| Compound | Symmetry | Functional | net magnetization [μ_B/atom] |
|---|---|---|---|
| Na2WO4 | P-1 | r2SCAN | 0.00 |
| CsGe4BSe10 | I-4, #82 | r2SCAN+rVV10 | 0.00 |